indium substituting for hafnium near the interface of amorphous HfO<sub>2</sub> on amorphous In<sub>2</sub>O<sub>3</sub>, interface 1, depth 5.4 Å into a-HfO<sub>2</sub>, 7 oxygen neighbors
functional: HISS
remark: one site in one model; a metastable level in HSE06; the same calculation in HSE06 missed its lab check
ε(0/-1) − E<sub>VBM</sub>, a-In<sub>2</sub>O<sub>3</sub>: 1.15 eV